DFT-LDA gives Sr2InSi [No. 38] a mean atomic volume of 29.9 Å³ per atom. vdW-DF-cx predicts that SrBi2O6 [P-31m] (+4.5% biaxial strain in the (10-10) plane) has a softest optical mode frequency at q = 0 (negative if unstable) of 72.52 1/cm. HSE06 hybrid DFT gives In2AlNP2 [P3m1] (remark: without LO-TO splitting) a highest optical phonon frequency at Γ of 699 1/cm. PET-MAD-S 1.6 (machine-learned potential) predicts that InAl5P3Bi3 [No. 156] has a softest optical mode frequency at q = 0 (negative if unstable) of 24.49 1/cm.